DFT results

[GGA-PBEsol] Bi2Cs2Pt (Cmcm): average electron effective mass = 0.18 m0
[r²SCAN] Ga2In2STe3 (R3m): elastic stiffness constant C33 = 54.81 GPa, elastic stiffness constant C44 = 15.14 GPa, Poisson's ratio (Voigt–Reuss–Hill average) = 0.309, longitudinal sound velocity vl (polycrystalline) = 3.192 km/s, S-wave velocity of the polycrystalline material = 1.678 km/s, θD^el = 188.2 K